Crystal, Space group, Case, Method, Minimum optical phonon frequency ω_min at the Γ point (imaginary modes negative) [1/cm]
C₃GeNb₃Sn, "Pmm2, orthorhombic", +0.5% biaxial strain in the (001) plane, rVV10, 36.25